Simulation summary

Q: What does GGA-PBEsol give for monoclinic Hg4ZnSe2Te3 (C2/m)?
A: The mean Zn-site bond distance (CN = 6) is 2.770 angstrom.

Q: What does GAM give for tetragonal Co5Ru4 (I4/mmm)?
A: The net magnetic moment μ is 1.3 μB per atom.

Q: What does MACE-MPA-0 (machine-learned potential) give for orthorhombic Zn2Mg2SSe2Te (Amm2)?
A: The ΔH_f is -0.9 eV/atom.

Q: What does r²SCAN give for Zn4SSe3 (Amm2) (-1.5% uniaxial strain along [010])?
A: The calculated direct band gap is 1.946 eV.

Task: estimate the HSE06 result for tetragonal HgMg2S2Te (I-4m2) (remark: doubtful: it includes the strain energy of another functional's geometry).
Answer: ΔH_f -0.9 eV/atom

Q: What does GGA-PBEsol give for orthorhombic AgPS (Pnma) (+4.5% shear deformation between [010] and [100])?
A: The mean density of states in a window of roughly ±0.4 eV centred on E_F is 0.069 states/eV per atom, the strain energy E_s is 0.898 meV/atom and the shearing stress is 0.323 GPa.

Task: estimate the optB88-vdW result for ScIn2YN4 (Pmm2) (remark: doubtful: it includes the strain energy of another functional's geometry).
Answer: ΔH_f -1.1 eV/atom

Task: estimate the rev-vdW-DF2 result for 1T-vanadium(IV) telluride (+1% uniaxial strain parallel to [0001]).
Answer: a 3.609 angstrom, lattice constant c 6.616 angstrom, D_calc 6.813 g/cm³, average nearest-neighbour interatomic distance 2.695 angstrom, minimum first-shell coordination distance d_min of Te 2.695 angstrom and longest Te–neighbour distance in the first coordination sphere 2.695 angstrom
Experiment gives unstrained VTe2 (CdI2 type, P-3m1) a = 3.689, c = 6.405 Å.